Compound & Space group & Functional & Remark & Net moment [μB per atom] \\
\hline
IrV(BO$_{3}$)$_{2}$ & R-3 & r2SCAN+U & - & 0.00 \\
RbMnN2 & Fd-3m & DFT-r2SCAN & - & 0.00 \\
Sc$_{2}$WB$_{6}$ & R-3m & DFT-r2SCAN & - & 0.00 \\
Sc$_{2}$SnSe$_{4}$ & R-3m & r2SCAN+rVV10 & - & 0.00 \\
trigonal SrCdO₂ & P3m1, No. 156 & DFT-r2SCAN & - & 0.00 \\
Ge$_{2}$OF$_{5}$ & C2 & r2SCAN+rVV10 & - & 0.00 \\
Li2CaSe2 & P-3m1 & r2SCAN+rVV10 & - & 0.00 \\
CdZn$_{2}$As$_{2}$ & I4$_{1}$/acd & r2SCAN+rVV10 & - & 0.00 \\
NdZn2Ga2 & I4/mmm & DFT-r2SCAN & 4f moments left out & 0.00 \\
Ca3MgTeSeBr4 & R3m & HSE06+D3 & - & 0.00 \\
type-VIII clathrate tin & - & DFT-HSE06 & - & 0.00 \\
NaGdTaNbO7 & Imma & DFT-r2SCAN & - & 0.00 \\
Li$_{2}$ScTiB$_{6}$ & P3m1 & DFT-r2SCAN & - & 0.00 \\
Ti$_{8}$C$_{3}$N$_{4}$ & C2/m & DFT-r2SCAN & - & 0.00 \\
HfZr$_{2}$O$_{6}$ & Imma & DFT-r2SCAN & - & 0.00 \\
CaTh$_{2}$CuAs$_{3}$Te & C2 & DFT-r2SCAN & - & 0.00 \\
W$_{3}$Tc & Fm-3m & DFT-r2SCAN & - & 0.00 \\
Hf2TiInB4 & P-6m2 & DFT-PBEsol & - & 0.00 \\
Li$_{3}$In$_{3}$Ge$_{2}$ & P6$_{3}$/mcm & DFT-r2SCAN & - & 0.00 \\
Lu$_{3}$Cu$_{6}$ScIn$_{2}$O$_{12}$ & P-31m & r2SCAN+U & - & 0.00 \\
CuSe2 & Pnnm & vdW-DF-cx & - & 0.00 \\
CsMg$_{5}$Ge$_{2}$Sb & P4$_{2}$/mnm & DFT-HSE06 & - & 0.00 \\
Al2O & Fmmm & HSE06+D3 & - & 0.00 \\
IrTaO4 & P21212 & r2SCANh & - & 0.00 \\
Tl$_{3}$TaSe$_{4}$ (thallium tantalum selenide) & I-43m & r2SCAN+rVV10 & - & 0.00 \\
TiAg$_{2}$C & I4/mmm & DFT-r2SCAN & - & 0.00 \\
Tm$_{2}$BeB$_{3}$C$_{2}$ & Pmc2$_{1}$ & DFT-PBEsol & 4f moments left out & 0.00 \\
Lu$_{2}$W$_{3}$O$_{12}$ (lutetium tungstate) & C2/c & r2SCANh & - & 0.00 \\
Ta$_{6}$MnFe$_{17}$Ga$_{8}$ & I4mm & DFT-r2SCAN & the magnetic order is undecided & 0.00 \\
HgBi$_{2}$ & P-3m1 & r2SCAN+rVV10 & - & 0.00 \\
TeSe$_{2}$ & R-3m & HSE06+D3 & - & 0.00 \\
HoYRu2B4 & Amm2 & DFT-r2SCAN & 4f moments left out & 0.00 \\